First-principles data

## Sr2Pd4Sn3 (space group #64)
r2SCAN results
n(Pd 4d) per atom summed over filled states: 9.4
occupied Pd 4d band center relative to the Fermi level: -3.09 eV
n(Sn 5s) per atom summed over filled states: 1.5
occupied Sn 5s band center relative to the Fermi level: -7.51 eV
n(Sn 5p) per atom summed over filled states: 3.0
occupied Sn 5p band center relative to the Fermi level: -2.86 eV